Computed values

Hf$_2$Mn$_3$Ni (R$\bar{3}$m, No. 166) | DFT (r2SCAN) | C$_{abs}$/V of a small sphere in water (400–700 nm): 14 μm²/μm³ | C$_{abs}$/V of a small sphere in water (700–1350 nm): 4.4 μm²/μm³
CrB-type ThPt | DFT (r2SCAN) | C$_{abs}$/V of a small sphere in water (400–700 nm): 20 μm²/μm³ | C$_{abs}$/V of a small sphere in water (700–1350 nm): 5.9 μm²/μm³
Sr$_3$Mg$_2$In$_3$ (Cmcm, No. 63) | DFT (r2SCAN) | C$_{abs}$/V of a small sphere in water (400–700 nm): 24 μm²/μm³ | C$_{abs}$/V of a small sphere in water (700–1350 nm): 6.1 μm²/μm³
YPd4Au2 (I4/mmm) | DFT (r2SCAN) | C$_{abs}$/V of a small sphere in water (400–700 nm): 17 μm²/μm³ | C$_{abs}$/V of a small sphere in water (700–1350 nm): 5.5 μm²/μm³
TiAuZn (P-62m) | DFT (r2SCAN) | C$_{abs}$/V of a small sphere in water (400–700 nm): 16 μm²/μm³ | C$_{abs}$/V of a small sphere in water (700–1350 nm): 3.5 μm²/μm³
La2AsSe (R-3m) | r²SCAN+rVV10 | C$_{abs}$/V of a small sphere in water (400–700 nm): 8.9 μm²/μm³ | C$_{abs}$/V of a small sphere in water (700–1350 nm): 22 μm²/μm³
Ti3Rh5 (Cmmm) | DFT (r2SCAN) | C$_{abs}$/V of a small sphere in water (400–700 nm): 7.4 μm²/μm³ | C$_{abs}$/V of a small sphere in water (700–1350 nm): 3.5 μm²/μm³
Pd2Au6Al (C2/m) | DFT (r2SCAN) | C$_{abs}$/V of a small sphere in water (400–700 nm): 27 μm²/μm³ | C$_{abs}$/V of a small sphere in water (700–1350 nm): 3.4 μm²/μm³
Ti$_2$Zn$_2$Ga (Cmmm, No. 65) | DFT (r2SCAN) | C$_{abs}$/V of a small sphere in water (400–700 nm): 16 μm²/μm³ | C$_{abs}$/V of a small sphere in water (700–1350 nm): 4.7 μm²/μm³
Y$_3$MgPd$_{12}$ (P4/mmm, No. 123) | DFT (r2SCAN) | C$_{abs}$/V of a small sphere in water (400–700 nm): 10 μm²/μm³ | C$_{abs}$/V of a small sphere in water (700–1350 nm): 7.7 μm²/μm³
PtZr6N4 (Cmcm) | DFT (r2SCAN) | C$_{abs}$/V of a small sphere in water (400–700 nm): 24 μm²/μm³ | C$_{abs}$/V of a small sphere in water (700–1350 nm): 4.6 μm²/μm³
LaPdAs$_2$ (Cmcm, No. 63) | DFT (r2SCAN) | C$_{abs}$/V of a small sphere in water (400–700 nm): 17 μm²/μm³ | C$_{abs}$/V of a small sphere in water (700–1350 nm): 6.5 μm²/μm³